Calculated properties

AuMn (space group Pm3̄m) by GGA-PBEsol (remark: not the ground state) -> theoretical density 13.35 g/cm^3, mean nearest-neighbour distance 2.730 Å, unit-cell parameter a 3.153 Å, mean bond length between the Mn site and its 8 nearest neighbours 2.730 Å [lab value: a = 3.255 Å (β, CsCl type)]
metacinnabar (mercury sulfide) by GGA-PBEsol (remark: doubtful) -> theoretical density 7.565 g/cm^3 [lab value: density 7.73 g/cm³ (β (black), powder)]
HfGe₂SiO₈ (space group Pmmm) by r²SCAN -> theoretical density 6.745 g/cm^3, mean nearest-neighbour distance 1.870 Å, unit-cell parameter a 2.911 Å, lattice parameter b 6.365 Å, unit-cell edge length c 6.377 Å, mean bond length between the Ge site and its 6 nearest neighbours 1.911 Å
VTaO₄ (space group I4₁md) by GGA-PBE -> theoretical density 7.287 g/cm^3, mean nearest-neighbour distance 1.985 Å, unit-cell parameter a 6.687 Å, unit-cell edge length c 6.031 Å, smallest separation between any vanadium atom and another atom 1.984 Å